We ran DFT-r2SCAN on Ba2Mn2As2O (space group C2/m) (at 300 K) and found that its lattice thermal conductivity is 3.4 W m-1 K-1, its isotope-pure lattice thermal conductivity (LTC) is 3.4 W m-1 K-1, its lattice thermal conductivity κ_L for 100 nm grains is 2.4 W m-1 K-1, its lattice component of thermal diffusivity is 2.0 mm²/s, its isochoric heat capacity Cv is 1.68 MJ/(m³ K) and its anharmonic phonon linewidth as a percentage of phonon frequency (weighted by heat capacity) is 1.5. We ran DFT-r2SCAN on SrGeS2 (space group Pm) (at 300 K) and found that its lattice thermal conductivity κ_L in the a direction is 2.3 W m-1 K-1, its κ_L along b is 2.9 W m-1 K-1 and its κ_lat (c axis) is 2.5 W m-1 K-1.